DFT results

PBEsol predicts that NiFe (11-20) in P-6m2 (t$_{film}$ = 8.6 Å) has a net magnetic moment μ of 1.71 μ_B/atom.
In experiments on MnSb (P63/mmc), a = 4.128, c = 5.789 Å (NiAs type (B8), at about 50 at.% Sb, X-ray diffraction) and the density is 6.9 g/cm³. PBE gives NiAs-type MnSb in P63/mmc a lattice constant a of 4.093 Å, a c of 5.600 Å, a density ρ of 7.223 g/cc, a mean nearest-neighbor separation of 2.747 Å and a shortest interatomic contact of 2.747 Å.
PBEsol predicts that ordered Zr$_{0.5}$Ti$_{0.5}$Si (010) in P2$_1$/m (t$_{film}$ = 3.7 Å) has a mean nearest-neighbor separation of 2.519 Å, a slab thickness between the outermost nuclei of 2.082 Å and a shortest interatomic contact of 2.378 Å.
r2SCAN gives PdSeS (010) in Pca2$_1$ (t$_{film}$ = 11.7 Å) a surface energy of 0.59 J/m^2.